Computed values

Within r²SCAN, an O atom (bonded to 1 In, 1 Ga and 1 Zn; to 2 In, 1 Ga and 1 Zn without the defect; 3.82 Å from the defect) at an O vacancy (charge +2; the missing O was bonded to 3 In and 1 Ga; nearest metals In at 2.0 Å, Ga at 2.2 Å, In at 2.4 Å, In at 2.8 Å and Zn at 3.5 Å) in amorphous InGaZnO4 of low density (4.75 g/cm³) (remark: such values missed their lab check; a learned potential made the glass) is found to have a quadrupole coupling C_Q of ¹⁷O of 4.55 MHz and a field-gradient asymmetry η of 0.47.